DFT results

| Formula | Space group | Theory | Result |
|---|---|---|---|
| Na26ScNb7O32 | #1 | r2SCAN | ρ 3.72 g/cm3; E_compound − E_competing phases 45 meV per atom; cohesion energy 4.88 eV per atom |
| HfNTe | #129 | r2SCAN | ρ 7.89 g/cm3; E_compound − E_competing phases 174 meV per atom; cohesion energy 5.70 eV per atom; total density of states (TDOS) at E_F 0.24 per eV per atom |
| CdNiF6 | #148 | r²SCAN+rVV10 | ρ 4.99 g/cm3; E_compound − E_competing phases -101 meV per atom; cohesion energy 3.46 eV per atom |
| Rb2Zn2ThSeS4 | #36 | r2SCAN | ρ 4.43 g/cm3; E_compound − E_competing phases 35 meV per atom; cohesion energy 3.98 eV per atom |